Computed values

Crystal	Space group	Case	Functional	Remark	Surface formation energy [J m-2]
hexagonal SrPdSb (112̄0)	P6̄m2, #187	t_film = 9.1 Å	PBEsol	-	0.97
hexagonal PbCdSe₂ (101̄0)	P6₃mc, #186	t_film = 7.3 Å	rev-vdW-DF2	doubtful: it includes the strain energy of another functional's geometry	0.25
monoclinic Ca₃Pd₂Au₇ (100)	C2/m, #12	t_film = 9.0 Å	HSE06	doubtful: it includes the strain energy of another functional's geometry	0.87
orthorhombic ZrIrGa₂ (110)	Cmcm, #63	t_film = 7.7 Å	PBEsol	-	2.17
AgCuNiSn	Ama2	(100) surface, 8.7 Å film	HSE06	doubtful: it includes the strain energy of another functional's geometry	0.97
rhombohedral Mg₅Y (101̄0)	R32, #155	t_film = 9.6 Å	PBEsol	-	0.87
monoclinic SnSe₃ (100)	P2₁/m, #11	t_film = 5.6 Å	MS1	-	0.08
monoclinic AgZnGaS₃ (010)	Cm, #8	t_film = 5.7 Å	r²SCAN	-	0.47
Cu3In	I4/mmm	(100) surface, 7.6 Å film	BEEF-vdW	doubtful: it includes the strain energy of another functional's geometry	1.06
Zr2TaC2N	P3m1	(11-20) surface, 4.8 Å film	MS-PBEl	doubtful: it includes the strain energy of another functional's geometry	3.05
tetragonal Sc₂CuGa₂ (100)	P4/mbm, #127	t_film = 6.4 Å	HSE06	doubtful: it includes the strain energy of another functional's geometry	1.62
orthorhombic Sr₂OTe (110)	Cmcm, #63	t_film = 12.2 Å	HSE06	-	0.63